DFT results

| Formula | Case | Method | Remark | Molecular adsorption energy (negative if bound) [eV] |
|---|---|---|---|---|
| methylated amorphous SiO2 (a model of SiOCH), with 2.8 Si-CH3 and 1.4 OH per nm², carrying the product of O-H* + MoCp2H2 → O-MoH2(C5H5)* + CpH | H2 adsorbed, 1.45 nm² cell | r2SCAN+rVV10 | not checked against measurements; one patch of a glass that a learned potential made; the slab may have a lower form | -0.30 |
| a-HfO2 with a surface OH coverage of 6.7 per nm² | HfCl4 adsorbed on a full inhibitor layer of 1,2,4-triazole (bound by triazole + OH* → C2H2N3* + H2O; 4.2 per nm²), 1.19 nm² cell | rev-vdW-DF2//r2SCAN+rVV10 | not checked against measurements; one patch of a glass that a learned potential made | -1.25 |
| bare TiN(100) slab | tricarbonyl(trimethylenemethane)ruthenium adsorbed on a full inhibitor layer of octylphosphonic acid (bound by OctPO3H2 → PC8H18O3* + ½ H2; 5.0 per nm²), 1.78 nm² cell | rev-vdW-DF2//r2SCAN+rVV10 | not checked against measurements | -0.31 |
| bare W(110) | SiH2I2 adsorbed on a full inhibitor layer of butanethiol (bound by BuSH → C4H9S* + ½ H2; 6.1 per nm²), less one molecule per cell,, 1.48 nm² cell | r2SCAN+rVV10 | not checked against measurements; the reference layer relaxed to a lower form | -0.41 |